Computed values

formation of the F⁺ fragment ion from gaseous WSF2⁺ by neutral loss of WSF
functional: ωB97M-V//ωB97X-D3(BJ)
remark: not checked against measurements
dissociation energy at 0 K: 14.71 eV